Calculated properties

amorphous-phase La2Si2O7, one Ne atom, at one cell's bottleneck, in a ring of 4 La and 4 O atoms, centred 1.61 Å from the nearest atom of the undisturbed glass, closest contact Ne to O 2.23 Å, at the transition state by r²SCAN+rVV10 (remark: a learned potential made the glass; bonds of the glass change) => highest harmonic frequency of the guest (host atoms fixed) 370 1/cm, harmonic wavenumber ν̃ of the 2nd highest guest mode in a rigid glass matrix 220 1/cm
amorphous MgAl2O4, one H2 molecule, at one cell's bottleneck, in a ring of 2 Al, 2 Mg and 4 O atoms, centred 1.86 Å from the nearest atom of the undisturbed glass, closest contact H to O 1.84 Å, at the transition state by r²SCAN+rVV10 (remark: a learned potential made the glass) => highest harmonic frequency of the guest (host atoms fixed) 4260 1/cm, harmonic wavenumber ν̃ of the 2nd highest guest mode in a rigid glass matrix 1060 1/cm, 3rd highest guest harmonic frequency in the frozen-host approximation 990 1/cm, guest harm. vib. freq. (4th highest, glass fixed) 830 1/cm, guest harm. vib. freq. (5th highest, glass fixed) 490 1/cm
amorphous-phase TiSi2O6, one Ne atom, at one cell's bottleneck, in a ring of 3 Ti, 4 Si and 7 O atoms, centred 2.04 Å from the nearest atom of the undisturbed glass, closest contact Ne to O 2.32 Å, at the transition state by r²SCAN+rVV10 (remark: a learned potential made the glass) => highest harmonic frequency of the guest (host atoms fixed) 280 1/cm, harmonic wavenumber ν̃ of the 2nd highest guest mode in a rigid glass matrix 130 1/cm
a-SiC:H (42 at.% H, Si40C44H60), one CH4 molecule, at one cell's bottleneck, in a ring of 9 Si and 9 C atoms, centred 1.29 Å from the nearest atom of the undisturbed glass, closest contact H to H 1.69 Å, at the transition state by r²SCAN+rVV10 (remark: the glass is a bond-switching model) => guest harm. vib. freq. (13th highest, glass fixed) 370 1/cm, guest harm. vib. freq. (14th highest, glass fixed) 290 1/cm
amorphous LaAlO3, one He atom, at one cell's bottleneck, in a ring of 2 Al, 2 La and 4 O atoms, centred 1.2 Å from the nearest atom of the undisturbed glass, closest contact He to O 2.18 Å, at the transition state by r²SCAN+rVV10 (remark: a learned potential made the glass; bonds of the glass change) => highest harmonic frequency of the guest (host atoms fixed) 680 1/cm, harmonic wavenumber ν̃ of the 2nd highest guest mode in a rigid glass matrix 350 1/cm
amorphous-phase Y2O3, one N2 molecule, at one cell's lowest site, centred 1.73 Å from the nearest atom of the undisturbed glass, closest contact N to O 2.33 Å, at rest by r²SCAN+rVV10 (remark: a learned potential made the glass; bonds of the glass change) => highest harmonic frequency of the guest (host atoms fixed) 2360 1/cm, harmonic wavenumber ν̃ of the 2nd highest guest mode in a rigid glass matrix 340 1/cm, 3rd highest guest harmonic frequency in the frozen-host approximation 300 1/cm, guest harm. vib. freq. (4th highest, glass fixed) 250 1/cm, guest harm. vib. freq. (5th highest, glass fixed) 170 1/cm, guest harm. vib. freq. (6th highest, glass fixed) 170 1/cm
amorphous-phase InGaZnO4, one Kr atom, at one cell's lowest site, centred 2.27 Å from the nearest atom of the undisturbed glass, closest contact Kr to Zn 2.65 Å, at rest by r²SCAN+rVV10 (remark: a learned potential made the glass; bonds of the glass change) => highest harmonic frequency of the guest (host atoms fixed) 170 1/cm, harmonic wavenumber ν̃ of the 2nd highest guest mode in a rigid glass matrix 130 1/cm, 3rd highest guest harmonic frequency in the frozen-host approximation 110 1/cm
amorphous-phase In2O3, one H2O molecule, at one cell's lowest site, centred 2.03 Å from the nearest atom of the undisturbed glass, closest contact H to O 1.31 Å, at rest by r²SCAN+rVV10 (remark: a learned potential made the glass; bonds of the glass change; for the intact gas, which may also react with the glass; the energy may include a settling of the glass) => guest harm. vib. freq. (7th highest, glass fixed) 460 1/cm, guest harm. vib. freq. (8th highest, glass fixed) 410 1/cm, guest harm. vib. freq. (9th highest, glass fixed) 280 1/cm
amorphous-phase GeO2, one H2O molecule, at one cell's bottleneck, centred 2.01 Å from the nearest atom of the undisturbed glass, closest contact H to O 1.93 Å, at the transition state by r²SCAN+rVV10 (remark: a learned potential made the glass; one of the path's saddles is unconfirmed, so the barrier may be too low; a lower path may be missing) => highest harmonic frequency of the guest (host atoms fixed) 3770 1/cm, harmonic wavenumber ν̃ of the 2nd highest guest mode in a rigid glass matrix 3680 1/cm, 3rd highest guest harmonic frequency in the frozen-host approximation 1550 1/cm, guest harm. vib. freq. (4th highest, glass fixed) 660 1/cm, guest harm. vib. freq. (5th highest, glass fixed) 560 1/cm, guest harm. vib. freq. (6th highest, glass fixed) 330 1/cm
amorphous-phase Sc2O3, one Ne atom, at one cell's bottleneck, in a ring of 4 Sc and 4 O atoms, centred 1.92 Å from the nearest atom of the undisturbed glass, closest contact Ne to O 2.16 Å, at the transition state by r²SCAN+rVV10 (remark: a learned potential made the glass) => highest harmonic frequency of the guest (host atoms fixed) 440 1/cm, harmonic wavenumber ν̃ of the 2nd highest guest mode in a rigid glass matrix 340 1/cm
amorphous-phase Y2Si2O7, one H2O molecule, at one cell's bottleneck, centred 1.05 Å from the nearest atom of the undisturbed glass, closest contact H to O 1.55 Å, at the transition state by r²SCAN+rVV10 (remark: a learned potential made the glass; bonds of the glass change; for the intact gas, which may also react with the glass; what the saddle joins is unconfirmed; the barrier is only a lower bound for its path; a lower path may be missing) => highest harmonic frequency of the guest (host atoms fixed) 3520 1/cm, harmonic wavenumber ν̃ of the 2nd highest guest mode in a rigid glass matrix 3020 1/cm, 3rd highest guest harmonic frequency in the frozen-host approximation 1650 1/cm, guest harm. vib. freq. (4th highest, glass fixed) 970 1/cm, guest harm. vib. freq. (5th highest, glass fixed) 720 1/cm, guest harm. vib. freq. (6th highest, glass fixed) 590 1/cm
amorphous SiO_x (x = 1.5) in a supercell of composition Si44O66, one triplet O2 molecule, at one cell's bottleneck, in a ring of 6 Si and 6 O atoms, centred 1.99 Å from the nearest atom of the undisturbed glass, closest contact O to O 2.37 Å, at the transition state by r²SCAN+rVV10 (remark: the glass is a bond-switching model; the search can miss sites where the gas takes an electron or reacts) => highest harmonic frequency of the guest (host atoms fixed) 1530 1/cm, harmonic wavenumber ν̃ of the 2nd highest guest mode in a rigid glass matrix 330 1/cm, 3rd highest guest harmonic frequency in the frozen-host approximation 270 1/cm, guest harm. vib. freq. (4th highest, glass fixed) 230 1/cm, guest harm. vib. freq. (5th highest, glass fixed) 210 1/cm
amorphous As2Se3, one CO molecule, at one cell's lowest site, centred 2.88 Å from the nearest atom of the undisturbed glass, closest contact O to Se 3.19 Å, at rest by r²SCAN+rVV10 (remark: a learned potential made the glass) => highest harmonic frequency of the guest (host atoms fixed) 2140 1/cm, harmonic wavenumber ν̃ of the 2nd highest guest mode in a rigid glass matrix 150 1/cm, 3rd highest guest harmonic frequency in the frozen-host approximation 140 1/cm, guest harm. vib. freq. (4th highest, glass fixed) 130 1/cm, guest harm. vib. freq. (5th highest, glass fixed) 90 1/cm, guest harm. vib. freq. (6th highest, glass fixed) 70 1/cm